Crystal; Space group; Case; Method; Remark; Result
sodium cobalt titanium oxide NaCoTiO4; Pnma; -; PBE+U; -; "cell parameter a 8.928 Å; b lattice parameter 2.912 Å; unit-cell edge length c 11.34 Å"
NbSe2Br2; C2/m; (001) biaxial strain, ε = +2.4%; PBE+D3(BJ); -; "distance from Br to its farthest first-shell neighbor 2.792 Å; εzz (z normal to the (001) plane) -1.267 %"
ilmenite-type CoMnO3; -; -; GGA-PBEsol; -; "D(E) averaged from about 0.2 eV below to about 0.2 eV above EF 0.576 states/eV per atom; largest local spin magnetic moment μ_spin 2.535 μ_B"
barium strontium hafnium oxide BaSrHf2O6; Pmm2; +3% biaxial strain in (100), no Poisson relaxation; GGA-PBE; doubtful; effective mass of electrons 0.91 m₀
CuIn4AuSn4; C2; -; GGA-PBE; -; ΔEf -0.04 eV per atom
europium strontium oxide EuSrO2; P2/m; under uniaxial strain of +3.6% in the [001] direction; GGA-PBE; -; volume per atom 17.2 Å³ per atom
ordered SnS1.25Se0.75; Cm; ordered Cm structure with 46% unlike-atom pairs; PBE+D3; doubtful: it includes the strain energy of another functional's geometry; total energy with respect to the Cm configuration with 33% unlike-atom pairs -4.588 meV per atom
lithium iron oxide Li2FeO2; P-3m1; lattice parameters set to Li2MnO2 values; revTPSS; -; "D(E) averaged from about 0.2 eV below to about 0.2 eV above EF 0.328 states/eV per atom; spin polarization near the Fermi level -100 %; largest local spin magnetic moment μ_spin 3.563 μ_B"
simple cubic bismuth; -; -; DFT-LDA; doubtful; average Fermi velocity 17.54 10⁵ m/s
lutetium gallium aluminum oxide Lu2GaAlO6; R3; -; MACE-MPA-0 (machine-learned potential); -; "Hill shear modulus 79.53 GPa; VRH Young's modulus 208.4 GPa; c11 316.6 GPa; c12 146.8 GPa; c13 118.1 GPa; c33 260.8 GPa"
InGaAl2N4; I-4; -1.2% uniaxial strain along [100]; PET-MAD-S 1.6 (machine-learned potential); -; "energy difference ΔE with respect to the unstrained lattice 0.908 meV per atom; σ_uniaxial (tensile > 0) -1.985 GPa"
ScSbSeTe2; -; two-dimensional (2D) nanosheet; r²SCAN; doubtful; E_vac − E_VBM 5.32 eV